Calculated properties

With LDA, we obtain for Ni₆GaSi [P4/mmm] (+2% uniaxial strain along [110]) an electronic density of states near the Fermi level (within about 0.2 eV) of 0.925 states/eV per atom, an energy relative to the unstrained structure of 3.094 meV/atom and a stress along the uniaxial loading direction (positive for tension) of 4.700 GPa.
With PBE, we obtain for Ta₂HfSi₆ [C222] an electronic density of states near the Fermi level (within about 0.2 eV) of 0.209 states/eV per atom.
Calculations on W₃GeSi₅ [Fmm2] (-3% uniaxial strain along [001], other dimensions held) with PBE (remark: doubtful) yield an electronic density of states near the Fermi level (within about 0.2 eV) of 0.086 states/eV per atom.
With PBEsol, we obtain for MnFe₂Co₂ [Fmmm] (-3% biaxial strain in the (001) plane) an electronic density of states near the Fermi level (within about 0.2 eV) of 1.349 states/eV per atom, a DOS spin polarization near EF of -17.40 % and a largest atomic spin magnetic moment of 2.249 μ_B.
With LDA, we obtain for a sheet of VS2 (remark: doubtful) an electronic density of states near the Fermi level (within about 0.2 eV) of 0.792 states/eV per atom and a largest atomic spin magnetic moment of 0.000 μ_B.
With PBE, we obtain for HfWO₄ [P4/mmm] an electronic density of states near the Fermi level (within about 0.2 eV) of 0.775 states/eV per atom.
With PW91, we obtain for PtAu [Pm3̄m] an electronic density of states near the Fermi level (within about 0.2 eV) of 0.687 states/eV per atom and an average band velocity magnitude at EF of 4.976 10⁵ m/s.
Calculations on ordered LuSe₀.₇₅S₀.₂₅ [Pm3̄m] with WC (remark: doubtful) yield an electronic density of states near the Fermi level (within about 0.2 eV) of 0.427 states/eV per atom.